Calculated properties

Calculations on an O atom (bonded to 2 In and 2 Ga; 2.61 Å from the defect) at an O vacancy holding one H (charge +1; as H on metal; the missing O was bonded to 1 In, 1 Ga and 1 Zn; nearest metals Ga at 2.0 Å, In at 2.3 Å, Zn at 2.5 Å, Ga at 2.8 Å and Ga at 3.2 Å) in amorphous InGaZnO4 with HSE06 on r²SCAN geometries (remark: such values missed their lab check; a learned potential made the glass) yield a ¹⁷O quadrupolar coupling constant C_Q of 2.59 MHz.

With PBE0-D3(BJ)//ωB97X-D3(BJ), we obtain for ion-pair production in the gas phase (e + HfF4(NH3) → NH3⁺ + HfF4⁻ + e) (remark: not checked against measurements) a 0 K thermochemical limit for the reaction of 10.59 eV.

With PBE0-D3(BJ)//ωB97X-D3(BJ), we obtain for SiF(g) + e⁻ → Si(g) + F⁻(g) (remark: not checked against measurements) a 0 K thermochemical limit for the reaction of 2.72 eV.

With CCSD(T)//ωB97X-D3(BJ), we obtain for the gas-phase ion-pair formation e⁻ + GeH3(OiPr) → GeH3⁻ + OiPr⁺ (rearranged) + e⁻ (remark: not checked against measurements) a 0 K thermochemical limit for the reaction of 7.90 eV.

With ωB97M-V/SMD//B3LYP-D4, we obtain for Si–N bond cleavage by aqueous HF2⁻ in the silicon nitride cluster model Si(NHSiH3)F2-NHSiH3 (3 additional explicit water molecules, 1 M etchant, associative mechanism) (remark: this method missed its lab check) a G_rel of the reactant complex (RC) at 25 °C, with the infinitely separated reactants set to zero of 25.7 kJ/mol, a relative Gibbs energy of TS1 (Si-F formation, 25 °C, separated reactants taken as zero) of 28.7 kJ/mol, a Gibbs free energy at 25 °C of adduct intermediate Int1 referenced to the infinitely separated reactants of -5.6 kJ/mol, a G_rel of the 2nd TS (2 H transfers, T = 25 °C, zero at isolated reactants) of 15.9 kJ/mol, a Gibbs energy ΔG of the 2nd intermediate (addition complex) relative to the infinitely separated reactants at 25 °C of 5.0 kJ/mol and a ΔG‡ for Si-F bond formation via TS3 measured from the separated reactants at 25 °C of 16.5 kJ/mol.

Calculations on a vacant O site next to a Cl-for-O substitution (Va(O)–Cl(O)) in corundum (alumina) (in the lowest-energy configuration along its migration path) with GGA-PBEsol (remark: a rival form or path lies close; not checked against measurements) yield a lowest principal elastic dipole moment at charge +1 and E_F = E_v (positive sign: defect expands the lattice) of 7.4 eV, an intermediate principal component of the defect elastic dipole in charge state +1, Fermi energy at the valence-band maximum, positive for a defect that expands the host of 11.1 eV and a most positive principal value of the elastic dipole tensor for charge state +1, Fermi level pinned at the VBM (positive for an expansive defect) of 23.6 eV.

With r²SCAN + Boltzmann transport with a constant mean free path, we obtain for Pt5Bi8I3 in C2/m (r²SCAN geometry, b < c < a setting) (remark: this method missed its lab check; without dispersion, so weakly bound layers or chains may lie too far apart; so anisotropic that a polycrystal's value can lie far from the mean) an orientationally averaged weak-field ordinary Hall coefficient at 295 K of 21.4 ×10⁻¹⁰ m³/C.

With RPBE ΔSCF on r²SCAN+rVV10 geometries, we obtain for a C atom (bonded to 3 H and N; one of 8 alike) of intact adsorbed Zr(NMe2)4 on clean (110)-oriented NiAl surface (adsorption density 1.08 nm⁻²) (remark: not checked against measurements) a C 1s BE shift (adsorbate-free surface WF added, ref. C bonded to 3 H and N in TDMAZ gas) of -0.94 eV.